Calculated properties

CoPtPdNi (110) surface (P4mm, tetragonal), 7.5 Å thick film | EAM (force field) | surface energy 2.11 J/m2